| Formula | Space group | System | Method | Remark | Surface energy weighted by Wulff facet area fractions [J m⁻²] | Proportion of the equilibrium particle surface occupied by the dominant facet type [%] | Flatness of the Wulff construction | Elongation ratio of the Wulff shape | Sphericity of the Wulff shape | E_form (5 nm NP) [eV/atom] |
|---|---|---|---|---|---|---|---|---|---|---|
| SnPbTe2 | P21/m, monoclinic | - | r²SCAN+rVV10 | - | 0.33 | 29 | 1.43 | 1.03 | 0.91 | -0.261 |
| FeMn2LiO6 | C2/m, monoclinic | - | r²SCAN+U | - | 0.65 | 57 | 3.29 | 1.05 | 0.71 | -1.784 |
| rock-salt ScBi | Fm-3m | - | r²SCAN+rVV10 | - | 0.68 | 100 | 1 | 1 | 0.81 | -0.687 |
| MoWO6 | Pnma, orthorhombic | - | r²SCAN+U | with most of the surface rearranged | 0.39 | 46 | 1.15 | 2.77 | 0.78 | -1.964 |
| Ti2TlOTe2 | P4/mmm, tetragonal | - | r²SCAN | - | 0.35 | 59 | 3.56 | 1 | 0.72 | -1.314 |
| Hf5Si3N | P63/mcm, hexagonal | - | r²SCAN | - | 2.13 | 47 | 1.12 | 1 | 0.96 | -0.831 |
| Pd5ZnI | P4/mmm | face: (0 0 1) | r²SCAN | - | 0.70 | 45 | 2.01 | 1 | 0.85 | -0.057 |
| Th5Y | P-3m1, trigonal | - | LDA | - | 1.23 | 40 | 1.2 | 1 | 0.92 | 0.302 |
| Cs2Ga2O7B2 | P21/c, monoclinic | - | r²SCAN | with most of the surface rearranged | 0.73 | 23 | 1.03 | 1.09 | 0.94 | -2.236 |
| SnTe | Pnma, orthorhombic | - | r²SCAN+rVV10 | - | 0.33 | 27 | 1.25 | 1.26 | 0.92 | -0.183 |
| Hg2Ti3B4 | P-3m1, trigonal | face: (0 0 1) | r²SCAN+rVV10 | - | 1.91 | 41 | 1.87 | 1 | 0.87 | -0.579 |
| ScGeSe | P4/nmm, tetragonal | - | r²SCAN | - | 0.50 | 53 | 1.88 | 1 | 0.87 | -1.086 |